## a-Ta0.8Sc0.2O2.3/GaN
dielectric-dependent PBE0 results
remark: a learned potential made the glass
theoretical forbidden gap width of the dielectric: 5.716 eV

## a-Ga0.9Al0.1O0.91N0.39/Si
dielectric-dependent PBE0 results
remark: a learned potential made the glass; this method failed its lab check
theoretical forbidden gap width of the dielectric: 3.426 eV

## amorphous B0.6Si0.4O1.24N0.31 on 4H-SiC
dielectric-dependent PBE0 results
remark: a learned potential made the glass
theoretical forbidden gap width of the dielectric: 8.256 eV

## a-Zr0.9Al0.1O1.95/AlGaAs2
dielectric-dependent PBE0 results
remark: a learned potential made the glass; this method failed its lab check
theoretical forbidden gap width of the dielectric: 5.645 eV

## a-MgSiO3/4H-SiC
dielectric-dependent PBE0 results
remark: a learned potential made the glass
theoretical forbidden gap width of the dielectric: 7.861 eV

## amorphous Ba0.7Mg0.3O1 on 4H-SiC
dielectric-dependent PBE0 results
remark: a learned potential made the glass
theoretical forbidden gap width of the dielectric: 4.195 eV

## a-Hf0.6Si0.4O1.45N0.36/InAlAs2
dielectric-dependent PBE0 results
remark: a learned potential made the glass; this method failed its lab check
theoretical forbidden gap width of the dielectric: 5.734 eV

## a-Ge0.7Si0.3O2/1L WS2
dielectric-dependent PBE0 results
remark: a learned potential made the glass; this method failed its lab check
theoretical forbidden gap width of the dielectric: 7.447 eV

## a-In2Si2O7/GaN
dielectric-dependent PBE0 results
remark: a learned potential made the glass
theoretical forbidden gap width of the dielectric: 5.195 eV

## a-Hf0.9Ca0.1O1.9/Si
dielectric-dependent PBE0 results
remark: a learned potential made the glass; this method failed its lab check
theoretical forbidden gap width of the dielectric: 6.235 eV

## a-Hf0.5Mg0.5O0.91N0.39/4H-SiC
dielectric-dependent PBE0 results
remark: a learned potential made the glass
theoretical forbidden gap width of the dielectric: 4.357 eV

## a-Ca0.7Si0.3O1.3/InP
dielectric-dependent PBE0 results
remark: a learned potential made the glass; this method failed its lab check
theoretical forbidden gap width of the dielectric: 6.337 eV